DFT results

c-indium oxide, bismuth at the indium position, charge +1, spin 1/2, on the In site with 6 O at a mean 2.19 Å, about C2 symmetry, nucleus: In with 6 O at 2.12 to 2.26 Å, 3.42 Å from the atom with the most spin, mean of 2 alike | r2SCAN on HSE06 geometries (remark: the isotropic part lacks core polarization) | isotropic part of the ¹¹⁵In hyperfine interaction -8.75 MHz | axial component of the ¹¹⁵In hyperfine tensor, (A∥ − a$_{iso}$)/2 0.18 MHz